Calculations on an O atom (bonded to 1 In, 1 Ga and 1 Zn; 2.76 Å from the defect) at an O vacancy holding one H (charge +1; as H on metal; the missing O was bonded to 1 In, 1 Ga and 1 Zn; nearest metals Ga at 1.6 Å, Zn at 2.1 Å, In at 2.5 Å, Zn at 3.0 Å and In at 3.6 Å) in underdense amorphous InGaZnO4 of density 5.24 g/cm³ with r²SCAN (remark: such values missed their lab check; a learned potential made the glass) yield a ¹⁷O NMR quadrupolar coupling parameter C_Q of 5.27 MHz and an EFG asymmetry parameter η of 0.58.